compound	symmetry	case	method	remark	lowest principal value of the elastic dipole tensor for q = -1, E_F = E_VBM (positive = expansive) [eV]	intermediate principal value of the elastic dipole tensor (positive = expansive) for charge state -1, Fermi level at the VBM [eV]	highest elastic dipole principal value for the defect with charge -1, Fermi level at the top of the valence band (expansion positive) [eV]
α-quartz SiO2	-	vanadium on the silicon site, charge-state-specific ground-state geometry	HSE06 hybrid DFT	the supercell may bias an open shell's anisotropy; not checked against measurements	0.5	2.4	6.9
beta-Si3N4	P6_3/m, hexagonal	cadmium on the silicon site, charge-state-specific ground-state geometry	r2SCAN meta-GGA	the supercell may bias an open shell's anisotropy; not checked against measurements	19.2	25.2	30.3